DFT results

r²SCAN+rVV10 shifted to the HSE06 gap run on RbLuHgS₃ (Cmcm) finished: optical absorption edge at 1 μm⁻¹ (direct transitions only) = 3.04 eV, computed absorption onset energy minus bandgap = 0.09 eV, optical absorption edge at 10 μm⁻¹ (direct transitions only) = 3.97 eV, direct absorption coefficient at 589 nm = 0.00 per μm, ideal solar cell efficiency η (thickness L = 0.5 μm, direct absorption) = 4.3 %
r²SCAN+rVV10 run on Tl2Y2TiS6 (C2/m) finished: electron occupation of the 6s subshell per thallium atom = 1.9, centre of gravity of the occupied Tl 6s states with respect to the top of the valence band = -4.48 eV, electron occupation of the 6p subshell per thallium atom = 0.9, electron occupation of the 4d subshell per yttrium atom = 1.8, electron occupation of the 3d subshell per titanium atom = 2.5, centre of gravity of the occupied Ti 3d states with respect to the top of the valence band = -3.07 eV